compound  space group  system  theory  remark  result  experiment
Co-Pt-Pd compound CoPt2Pd2  I4/mmm  at 15 GPa  LAK  -  D(E) averaged from about 0.2 eV below to about 0.2 eV above E_F 0.909 states/eV per atom; spin polarization near the Fermi level -50.70 %; highest spin magnetic moment among all atomic sites 2.306 Bohr magnetons  -
Sr2Ni2As2N  C2/m  +2% uniaxial strain along [001]  r²SCAN  -  D(E) averaged from about 0.2 eV below to about 0.2 eV above E_F 0.589 states/eV per atom; E(ε) − E(0) 2.546 meV/atom; tension-positive uniaxial stress 2.069 GPa  -
In3Al3P2Sb3As  P1  -  MACE-MPA-0 (machine-learned potential)  -  Debye temperature Θ_D from the average sound velocity 256.9 K  -
Mn-Co compound MnCo3  P-6m2  on the lattice of WCo3  GGA-PBEsol  -  average nearest-neighbor distance ⟨d_NN⟩ 2.491 Å; avg. NN distance at the Mn site (12 neighbors) 2.594 Å  -
HfZrVSe6 (hafnium zirconium vanadium selenide)  R3  on the lattice of HfZrTaSe6  r²SCAN+D3(BJ)  -  reflectance R at λ = 589 nm 35.66 %; real part of the complex refractive index at 589 nm 3.171; imaginary refractive index (589 nm) 1.522; real part of the complex refractive index at 193 nm 1.637; imaginary refractive index (193 nm) 1.720  -
Ta-Cr compound Ta7Cr  Pmmm  -  MACE-MPA-0 (machine-learned potential)  -  wavenumber of the lowest-lying optical phonon at the Brillouin zone centre (negative if imaginary) 68.95 cm⁻¹  -
rock-salt TlCl  Fm-3m  -1% biaxial strain in the (110) plane  HSE06  -  calculated band gap E_g 3.25 eV  unstrained TlCl (CsCl structure, Pm-3m): band gap = 3.25 eV (4.2 K, indirect, X6+ to R6-)
Fe5PtPdNi  Amm2  +1% biaxial strain in the (001) plane, other dimensions held  GGA-PBEsol  -  average nearest-neighbor distance ⟨d_NN⟩ 2.573 Å; distance from platinum to the closest atom in its first coordination shell 2.567 Å; maximum first-shell bond length around platinum 2.629 Å  -
LaAuO2 (lanthanum gold oxide)  Pnnm  +1.5% biaxial strain in the (010) plane, other dimensions held  GGA-PBEsol  doubtful  reciprocal of the direction-averaged inverse hole effective mass 1.008 m₀  -
Na4Li4HfSnO8  P-1  -  HLE16  -  CBM effective mass 0.74 m₀  -
Hg2CrAl3O8 (mercury chromium aluminum oxide)  R-3m  -  M06-SX  -  magnetic moment 0.21 μ_B/atom  -
BaCa2Ag3O6 (barium calcium silver oxide)  C2/m  -  HSE06  -  D(E) averaged from about 0.4 eV below to about 0.4 eV above E_F 0.126 states/eV per atom  -
W-Mo-Fe compound W5Mo4Fe  P4/mmm  on the lattice of Nb5Mo4Fe  PBEsol+DMFT  -  calculated band gap E_g 0.00 eV  -
Mn-Fe-Ni-Pt compound Mn3Fe9NiPt2  Cm  -  MACE-MPA-0 (machine-learned potential)  -  wavenumber of the lowest-lying optical phonon at the Brillouin zone centre (negative if imaginary) 55.14 cm⁻¹  -
TlNiAlF6 (thallium nickel aluminum fluoride)  P312  +2.4% biaxial strain in the (0001) plane  PBEsol+DMFT  -  largest local d moment surviving at long times in the paramagnet 1.939 Bohr magnetons; largest instantaneous d-shell moment m_inst 1.954 Bohr magnetons  -
Mg6S4SeTe  Cm  -  LDA  doubtful: it includes the strain energy of another functional's geometry  enthalpy of formation -1.35 eV per atom  -
Ba2Li2HfS5 (barium lithium hafnium sulfide)  C2/m  -  r²SCAN+rVV10  -  calculated smallest valence-to-conduction band gap at the same k-point 1.754 eV  -
Cu3AuS2  R32  -  MACE-MPA-0 (machine-learned potential)  -  elastic modulus C44 1.72 GPa; Poisson's ratio (Voigt–Reuss–Hill average) 0.433  -
Sn3Pb3C4Ge2  Pmm2  -2% uniaxial strain along [100]  HSE06  -  D(E) averaged from about 0.4 eV below to about 0.4 eV above E_F 0.101 states/eV per atom  -
MoRh3Co2  P-6m2  -  PET-OMat-S (machine-learned potential)  -  Voigt–Reuss–Hill shear modulus 102.7 GPa; isotropic Young's modulus in the Voigt–Reuss–Hill (VRH) scheme 261.7 GPa; elastic modulus C11 332.1 GPa; elastic modulus C12 132.6 GPa; elastic modulus C13 112.4 GPa; elastic modulus C33 358.3 GPa  -
Mg-Ag-Ga compound Mg6AgGa2  P-62m  -  LDA  -  D(E) averaged from about 0.2 eV below to about 0.2 eV above E_F 0.378 states/eV per atom  -
Ti5PbSi2 (titanium lead silicide)  I4/mcm  -  GGA-PBEsol  -  enthalpy of formation -0.57 eV per atom  -
Zr2TiVS8 (zirconium titanium vanadium sulfide)  P-3m1  at 4 GPa  rev-vdW-DF2  -  highest spin magnetic moment among all atomic sites 1.076 Bohr magnetons  -
K2SnAs2  Ibam  +0.8% uniaxial strain along [010]  r²SCAN  -  E(ε) − E(0) 0.157 meV/atom; tension-positive uniaxial stress 0.207 GPa  -